Calculations on Ni replacing Si at the (011) twin boundary of C54-type TiSi₂ (0.88 solute atoms per nm², with a the shortest axis and c the longest) with RPBE (remark: not checked against measurements) yield a ΔE_seg, most stable site, referenced to the like site in bulk TiSi₂ (negative for binding) of -0.49 eV.